[r²SCAN+rVV10] MgSiO₃ (amorphous), reaction Si-O + HCl → Si-Cl + H-O of one molecule with one Si-O bond, 1.55 Å Si–O bond, the one site taken for a low TS, attacked Si neighbours 4 O, leaving O neighbours 1 Si and 1 Mg, 151° to the bond, FS (remark: a learned potential made the glass; other bonds change too; the molecule falls apart with no barrier; the attacked bond doesn't fully break): QTAIM charge of the attacked Si center = 3.21 e, net Bader charge on the departing O = -1.49 e, net Bader charge on the reacting molecule's Cl = -0.80 e, net Bader charge on the transferring H = 0.65 e
[r2SCAN] GaN (space group P63mc), Ca on Ga's site at the threading screw (c-type) dislocation, Burgers vector [0001], line along [0001], lowest core structure found, one defect per 10.4 Å of line (remark: this method missed its lab check in Si): binding energy to the dislocation (positive = attractive) for a mid-gap Fermi level, charge state 0 at the core and -1 in the bulk = 1.88 eV, binding energy to the dislocation in charge state +1 (positive = attractive) = 4.06 eV, binding energy to the dislocation in charge state 0 (positive = attractive) = 2.93 eV, binding energy to the dislocation in charge state -1 (positive = attractive) = 1.74 eV
[PBEsol on HSE06 geometries] sapphire (Al₂O₃), C(O)–F(O), charge 0, spin 1/2, about C1 symmetry, nucleus: Al with 4 O at 1.79 to 1.98 Å and 1 C at 1.93 Å, 1.93 Å from the atom with the most spin (remark: the isotropic part lacks core polarization): ²⁷Al Fermi contact coupling A_iso = 33.5 MHz, ²⁷Al dipolar hyperfine coupling b (A∥ = a_iso + 2b) = 4.42 MHz
[harmonic transition-state theory on rev-vdW-DF2] CH₂CHCHCCH₂* → CH₂CCHCCH₂* + H* step on the (001) face of Al/Cu-terminated η2-CuAl, indexed with b < c < a (remark: this method missed its lab check on barriers): log10(kf/s⁻¹) at 200 °C = -0.3, log10(kf/s⁻¹) at 300 °C = 2.1, log10(kf/s⁻¹) at 400 °C = 3.7, log10 kb (s⁻¹ per site, unit coverages) at 300 °C = 6.6, log10 of the reactive sticking coefficient at 300 °C = 0.0
[ωB97M-V/SMD//B3LYP-D4] aqueous reaction Si(OH)₃-NHSi(OH)₃ + HF + HCl (Si–N cleavage, silicon nitride cluster model), associative reaction path, 1 M etchant as a preformed complex, 3 added explicit waters (remark: this method missed its lab check; the change with temperature is unreliable; ωB97M-V's Si-N barriers are far below those from measured etch rates): Δ‡G at 80 °C (greatest increase from the reactants or any preceding local minimum) = 22.1 kJ/mol, log10 of the Eyring rate constant per bond (s⁻¹) at 80 °C and 1 M preassociated etchant = 9.6
[r2SCAN] HfZrO₄ (space group #7), La(Zr)–Sr(Hf), ordered alloy, ground-state structure in each charge state (remark: not checked against measurements): relaxation volume in charge state -1 with the Fermi level at the valence band maximum = 28.8 Å^3, relaxation volume in charge state -1 with the Fermi level at the conduction band minimum = 26.7 Å^3, ∂E^f/∂ε_biax, (001) plane, tensile ε > 0, q = -1, EF = VBM = -465 meV/%, slope of defect formation energy vs. tensile strain, uniaxial stress along [100], charge -1, Fermi level at the valence band edge = -70 meV/%
[LAK on r²SCAN geometries] amorphous Ga-Zn oxide (Ga:Zn = 1:2), Zn atom (bonded to 4 O; 3.77 Å from the defect) at an O vacancy (charge 0; the missing O was bonded to 3 Ga; nearest metals Ga at 1.4 Å, Ga at 1.7 Å, Ga at 2.4 Å, Zn at 3.4 Å and Zn at 3.7 Å) (remark: such values missed their lab check; a learned potential made the glass; includes a lasting rearrangement of the glass): ⁶⁷Zn NMR quadrupolar coupling parameter C_Q = -14.3 MHz
[r²SCAN+rVV10] 8-formula-unit BaTiO₃ perovskite supercell with 4 La substituted for Ba and 4 Sc for Ti, one quasi-random supercell, relaxed to zero stress, SG Cc (remark: not checked against measurements): effective coordination number (ECoN) of La = 8.9, Δr_max(La) from the ideal site = 0.19 Å, average Ti bond length = 1.952 Å, shortest Ti–ligand distance = 1.874 Å, effective coordination number (ECoN) of Ti = 5.5, Δr_max(Ti) from the ideal site = 0.15 Å
[harmonic transition-state theory on r²SCAN+rVV10//rev-vdW-DF2] adsorbed Al(CH₃)₂ClI → adsorbed Al(CH₃)₂Cl + adsorbed I on θ-CuAl₂(101) with Al/Cu termination (remark: the same calculation in rev-vdW-DF2 missed its lab check on barriers): log10(kf/s⁻¹) at 200 °C = 9.0, log10(kf/s⁻¹) at 300 °C = 9.7, log10(kf/s⁻¹) at 400 °C = 10.2, log10 kb (s⁻¹ per site, unit coverages) at 300 °C = 3.9
[ωB97M-V/C-PCM//B3LYP-D4] solution-phase oxidation of the Si-Si linkage of SiF₃-SiF₃ (a molecular cluster representing silicon) by H₂O₂ in water, stepwise oxidation mechanism, 3 additional explicit waters, etchant concentration 1 mol/L (remark: this method missed its lab check): reactant-complex free energy at 25 °C, referenced to the free reactants = 2.8 kJ/mol, Gibbs free energy of the first intermediate (adduct) relative to the separated reactants at 25 °C = 18.4 kJ/mol, G(INT2, adduct) − G(separated reactants) at 25 °C = -7.3 kJ/mol, ΔG‡ for H transfer via TS3 measured from the separated reactants at 25 °C = 2.1 kJ/mol, Gibbs energy ΔG at 25 °C of the third intermediate (an adduct) referenced to infinitely separated reactants = -1.7 kJ/mol, free energy of the adduct INT4 relative to the isolated reactants at 25 °C = -2.2 kJ/mol
[r²SCAN+rVV10] β-Si₃N₄(0001) with mixed NH₂ (6.0 per nm²) and NH (6.0 per nm²) termination, reaction N-SiH2(NEt2)* + NH2 → N-SiH2(NH2)* + NEt2 (ligand's substitution by a radical; following N-H* + SiH2(NEt2)2 → N-SiH2(NEt2)* + HNEt2; the grafted Si is bonded to one NH of the surface), surface supercell of 1.50 nm²: length of the newly formed Si-N bond in the product = 1.73 Å
[optB88-vdW//rev-vdW-DF2] the reaction CH3N(CH)CH* → CH3NCH* + CH* on Al/Ru-terminated RuAl(110) (remark: not checked against measurements): surface reaction energy ΔE, each adsorbate in its own cell = -1.14 eV